Simulation summary

crystal  space group  case  method  result
BiO4Sb  Cmmm  ε = +2.4% along [001], all other strain components zero  PBE  average nearest-neighbor distance 2.090 Å; minimum first-shell distance around Sb 1.981 Å; longest Sb–X distance (X = first-shell neighbor) 2.127 Å
Al5Cu2Ni2Rh  Cm  [001]–[010] shear strain: +4.5%  PBEsol  average nearest-neighbor distance 2.416 Å; minimum first-shell distance around Rh 2.431 Å; longest Rh–X distance (X = first-shell neighbor) 2.878 Å
AsBiSe2Te  -  sheet  PBEsol  average nearest-neighbor distance 2.786 Å; thickness between the outermost atoms 7.010 Å; lattice parameter a 4.005 Å; average of the 6 shortest interatomic distances from the As site 2.803 Å
O3SiZn  Ibam  +3% biaxial strain in (001), no Poisson relaxation  PBEsol  average nearest-neighbor distance 1.722 Å; minimum first-shell distance around O 1.657 Å; longest O–X distance (X = first-shell neighbor) 1.661 Å